At the Boltzmann equation in r2SCAN level, Y2BeO4 in Pnma shows a share of the lattice thermal conductivity that is tunnelling between modes at 300 K by the Boltzmann equation in r2SCAN of 12.06 %, a ratio of the best direction's lattice thermal conductivity to the worst's at 300 K by the Boltzmann equation in r2SCAN of 1.72, a lattice thermal conductivity in its worst direction at 300 K by the Boltzmann equation in r2SCAN of 3.36 W/(m K), a mean width of the phonons, as a share of their frequency, in r2SCAN at 300 K of 4.0 % and a mean lattice thermal conductivity at 300 K by the Boltzmann equation in r2SCAN of 4.33 W/(m K). Experiment gives ZrO2 (P42/nmc) a thermal conductivity of 2.5 W/(m K) (tetragonal, ceramic, 293 K, Y2O3-stabilised (Y-TZP)). According to Boltzmann equation in r2SCAN, tetragonal zirconium(IV) oxide has a share of the lattice thermal conductivity that is tunnelling between modes at 300 K by the Boltzmann equation in r2SCAN of 8.69 %, a ratio of the best direction's lattice thermal conductivity to the worst's at 300 K by the Boltzmann equation in r2SCAN of 1.38, a lattice thermal conductivity in its worst direction at 300 K by the Boltzmann equation in r2SCAN of 4.35 W/(m K), a mean width of the phonons, as a share of their frequency, at 300 K by the Boltzmann equation in r2SCAN of 5.10 %, a mean lattice thermal conductivity at 300 K by the Boltzmann equation in r2SCAN of 5.45 W/(m K) and a mean lattice thermal conductivity in r2SCAN at 300 K in grains of 20 nm of 3.99 W/(m K). According to Boltzmann equation in r2SCAN+rVV10, Mg2Al2Te5 in P-3m1 has a share of the lattice thermal conductivity that is tunnelling between modes at 300 K by the Boltzmann equation in r2SCAN of 3.10 %, a ratio of the lattice thermal conductivity in r2SCAN with dispersion forces at 300 K in the best direction to that in the worst of 5.81, a lattice thermal conductivity in its worst direction at 300 K by the Boltzmann equation in r2SCAN of 0.79 W/(m K), a mean width of the phonons, as a share of their frequency, in r2SCAN with dispersion forces at 300 K of 2.7 % and a mean lattice thermal conductivity at 300 K by the Boltzmann equation in r2SCAN of 3.34 W/(m K). According to Boltzmann equation in r2SCAN, Ba2YInSe5 in Cmc21 has a share of the lattice thermal conductivity that is tunnelling between modes at 300 K by the Boltzmann equation in r2SCAN of 8.91 %, a ratio of the lattice thermal conductivity in r2SCAN at 300 K in the best direction to that in the worst of 3.09, a lattice thermal conductivity in r2SCAN at 300 K in the worst direction of 0.84 W/(m K), a mean width of the phonons, as a share of their frequency, in r2SCAN at 300 K of 1.6 % and a mean lattice thermal conductivity at 300 K by the Boltzmann equation in r2SCAN of 1.52 W/(m K). Measurements on AlN (P63mc) find a thermal conductivity of 170 W/(m K) (packaging material). At the Boltzmann equation in r2SCAN level, wurtzite AlN in P63mc shows a share of the lattice thermal conductivity that is tunnelling between modes at 300 K by the Boltzmann equation in r2SCAN of 0.03 %, a ratio of the best direction's lattice thermal conductivity to the worst's at 300 K by the Boltzmann equation in r2SCAN of 1.12, a lattice thermal conductivity in its worst direction at 300 K by the Boltzmann equation in r2SCAN of 311.78 W/(m K), a mean width of the phonons, as a share of their frequency, at 300 K by the Boltzmann equation in r2SCAN of 0.19 % and a mean lattice thermal conductivity in r2SCAN at 300 K of 336.99 W/(m K). At the Boltzmann equation in r2SCAN level, Ag2ZnGeTe4 in I-4 shows a share of the lattice thermal conductivity that is tunnelling between modes at 300 K by the Boltzmann equation in r2SCAN of 6.04 %, a ratio of the best direction's lattice thermal conductivity to the worst's at 300 K by the Boltzmann equation in r2SCAN of 1.02, a lattice thermal conductivity in its worst direction at 300 K by the Boltzmann equation in r2SCAN of 1.38 W/(m K), a mean width of the phonons, as a share of their frequency, at 300 K by the Boltzmann equation in r2SCAN of 3.85 % and a mean lattice thermal conductivity at 300 K by the Boltzmann equation in r2SCAN of 1.39 W/(m K). According to Boltzmann equation in r2SCAN+rVV10, HfGeTe3 in Pnma has a share of the lattice thermal conductivity that is tunnelling between modes at 300 K by the Boltzmann equation in r2SCAN of 5.20 % and a mean width of the phonons, as a share of their frequency, at 300 K by the Boltzmann equation in r2SCAN of 2.23 %. According to Boltzmann equation in r2SCAN, CdZnGe2P4 in I-4 has a share of the lattice thermal conductivity that is tunnelling between modes at 300 K by the Boltzmann equation in r2SCAN of 0.42 %, a ratio of the best direction's lattice thermal conductivity to the worst's at 300 K by the Boltzmann equation in r2SCAN of 1.00, a lattice thermal conductivity in its worst direction at 300 K by the Boltzmann equation in r2SCAN of 19.37 W/(m K), a mean width of the phonons, as a share of their frequency, at 300 K by the Boltzmann equation in r2SCAN of 0.66 % and a mean lattice thermal conductivity in r2SCAN at 300 K of 19.4 W/(m K).